Computed values

Compound, Space group, Theory, ΔH_f [eV atom⁻¹]
ordered Ga0.5Al0.5As, P-4m2, DFT-r2SCAN, -0.54
YOS, P-3m1, r2SCAN+rVV10, -2.79